formula; symmetry; case; functional; remark; result
CuHg2InS4; Cm; -; DFT-HSE06; -; theoretical E_gap 0.74 eV
Sr₂SeS₂; C2/m; on the lattice of Ba2SeS2; DFT-r2SCAN; -; "average nearest-neighbor distance 2.849 Å; ⟨d_NN⟩ (Sr site, 9-fold coordination) 3.381 Å"
CaIrPtSi₂; I-4m2; -; optB86b-vdW; -; ΔE_f -0.90 eV atom⁻¹
weberite Sr₂Sb₂O₇; -; -2.4% biaxial strain in the (001) plane; DFT-r2SCAN; -; theoretical E_g (direct) 2.957 eV
Ti₂TaAu; Ama2; on the lattice of Ti2VAu; DFT-PBEsol; doubtful: the average over energy may be far from the value at the Fermi level itself, and can even change the other way; mean density of states in a window of roughly ±0.2 eV centred on E_F 0.627 states/eV per atom
Ni₃ZnC; Pm-3m; +1.6% biaxial strain in the (001) plane; optB88-vdW; -; "mean density of states in a window of roughly ±0.2 eV centred on E_F 0.959 states/eV per atom; strain energy per atom 6.215 meV per atom; direction-averaged in-plane stress σ_ip (positive for tension) 5.626 GPa"
Zn₃Cd₃Se₂Te₄; P3m1; -; PET-MAD-S 1.6 (machine-learned potential); -; V/N 29.8 Å³/atom
KAuS₂; P4/mbm; -; DFT-PBEsol; -; ΔE_f -0.60 eV atom⁻¹
Nb₈AsP₇; Cmm2; at 12 GPa; r2SCAN+rVV10; -; mean density of states in a window of roughly ±0.4 eV centred on E_F 0.197 states/eV per atom
MgCd₂ZnO₄; Amm2; -; DFT-r2SCAN; -; theoretical E_gap 0.85 eV
Cd₃ZnS₃Te; P3m1; -3% biaxial strain in the (0001) plane; Stillinger-Weber (force field); -; V/N 24.4 Å³/atom
cubic CdSe; F-43m; -1.6% uniaxial strain along [111]; DFT-PBEsol; -; "strain energy per atom 1.440 meV per atom; applied uniaxial stress (σ > 0 for tension) -0.917 GPa"